At the transition-state theory on rev-vdW-DF2//r2SCAN+rVV10 level, the reaction Mo(PhEt)2 → Mo(PhEt)* + PhEt* (Mo(PhEt)2 = bis(ethylbenzene)molybdenum) at a full inhibitor layer of aniline (bound by aniline → C6H6N* + ½ H2; 2.6 per nm²) on Mo (110), bare (at a gas pressure of 10 Pa, in a 1.54 nm² simulation cell) (remark: not checked against measurements; a structure isn't fully relaxed; from a constrained structure, not a true saddle; its electronic state is in doubt; the final products' energy is unknown; the inhibitors move aside, over an unknown barrier; with estimated vibrations) shows a log10 of net reaction events per site per second at 150 °C, disregarding competing reactions of -66.4, a log10 of net reaction events per site per second at 250 °C, disregarding competing reactions of -53.9 and a log10 of net reaction events per site per second at 350 °C, disregarding competing reactions of -45.4.